Formula & Symmetry & Functional & Result \\
\hline
HgZnSe2 & Pnma & r2SCAN+rVV10 & nearest neighbours (Zn–Se) 2.37 Å; nearest neighbours (Hg–Se) 2.57 Å \\
tetragonal Ni$_{9}$RuAl$_{2}$ & P4/mmm, No. 123 & r2SCAN & permittivity at 633 nm (ε1) -14; permittivity at 633 nm (ε2) 29 \\